crystal; space group; system; method; remark; result
TaAs; I4₁md; Ta-site Pt, substitution level 1/18; HSE06; -; calculated occupied-unoccupied gap 0.000 eV
Ru₂Pt₅AgAl₇; Cm; Al-site Si (site 4 of 7), substitution level 1/21; HSE06; doubtful: it relaxed to a cell whose proportions differ from the given one's by over 8%; density of states within about 0.4 eV of the Fermi energy 0.352 states/eV per atom
Cr₂Rh₃Zn(110) surface; P4/mmm; film thickness 8.5 Å; HSE06; -; calculated band-gap energy 0.00 eV
Ga₃AlP₄; P1̄; -; B3PW91; -; "calculated width of the largest electronic gap close to EF 1.771 eV; calculated occupied-unoccupied gap 1.771 eV"